{"formula": "rhombohedral Al4C3", "case": "at 15 GPa", "xc": "PET-OMAD-S (machine-learned potential)", "isotropic shear modulus μ (Hill approximation) [GPa]": 115.3, "E_Hill [GPa]": 294.2, "c11 [GPa]": 384.0, "c12 [GPa]": 194.9, "c13 [GPa]": 91.74, "c33 [GPa]": 448.6}